Simulation summary

CoPdF6 in No. 148 by r2SCAN+U -> cV(298 K) 0.584 kJ/(kg K)